Simulation summary

| compound | space group | system | measured | functional | remark | result |
|---|---|---|---|---|---|---|
| C6H5ClN2 | P-1 | - | - | DFT (LDA) | doubtful | directionally averaged hole effective mass (harmonic mean) 3.905 m_0 |
| HfMg2N4Zr | P2/m | -1% biaxial strain in the (001) plane | - | hybrid DFT (HSE06) | doubtful | m_e* 0.35 m_0 |
| Ti2VAu | Ama2 | - | - | hybrid DFT (HSE06) | - | average DOS within approximately ±0.2 eV of the Fermi level 0.587 states/eV per atom; Voigt–Reuss–Hill shear modulus 97.07 GPa; E_VRH 244.0 GPa; relative energy E_rel (reference: P42/mmc structure) -23.26 meV atom⁻¹; polycrystalline Poisson's ratio ν (Hill average) 0.257; longitudinal wave velocity of the polycrystalline aggregate 5.685 km/s |
| MnP2PdZr4 | Pm | - | - | PET-OMat-S (machine-learned potential) | - | atomic volume 17.7 A^3/atom |
| MnO6Sr2U | Fm-3m | - | - | DFT (PBEsol) | without LO-TO splitting | maximum zone-center phonon frequency (no LO-TO splitting) 569 cm-1 |
| SrCu2O2 | I41/amd | +1.5% biaxial strain in the (100) plane | - | DFT (PBEsol) | - | directionally averaged hole effective mass (harmonic mean) 0.670 m_0; total energy per atom referenced to zero strain 2.928 meV atom⁻¹ |
| CdMoZr2 | P4/mmm | - | - | MS-B86bl | doubtful | mean Fermi velocity ⟨v_F⟩ 3.598 10⁵ m/s |
| Ag2AlGaS6Zn2 | P1 | - | - | DFT (PBEsol) | doubtful | static dielectric constant ε_0 9.3 |
| C6H2B2Cl2O4 | P-1 | at 4 GPa | - | rVV10 | - | lowest ω_opt(Γ) (< 0 if imaginary) 98.29 cm-1 |
| wurtzite gallium monoarsenide | P6_3mc | +1.5% biaxial strain in the (11-20) plane | unstrained GaAs (ZnS type, F-43m): band gap = 1.35 eV (298 K) | MN15 | - | computed lowest direct bandgap 2.353 eV |
| C9H8ClNO3 | P-1 | at 3 GPa | - | DD-RSH-CAM | - | computed lowest direct bandgap 5.871 eV |
| CoPtRu2Si5 | P3m1 | - | - | PET-OMat-S (machine-learned potential) | - | formation enthalpy -0.32 eV/atom |
| Ag6Al5Ti | Cmmm | +1.5% biaxial strain in the (001) plane | - | WC | - | average DOS within approximately ±0.4 eV of the Fermi level 0.454 states/eV per atom |
| FeLa2Rh4Sb3 | P-4m2 | on the lattice of La2Rh4FeAs3 | - | DFT (r2SCAN) | - | S-wave velocity of the polycrystalline material 2.468 km/s; elastic-constant Debye temperature T_D 314.9 K |
| Mo3PtS7Te | Pm | - | - | rev-vdW-DF2 | - | formation enthalpy -0.66 eV/atom |
| Ir2Ga5 | C2/c | -2% uniaxial strain along [010] | - | DFT (PBEsol) | - | average DOS within approximately ±0.4 eV of the Fermi level 0.191 states/eV per atom; total energy per atom referenced to zero strain 3.685 meV atom⁻¹; applied uniaxial stress (σ > 0 for tension) -3.702 GPa |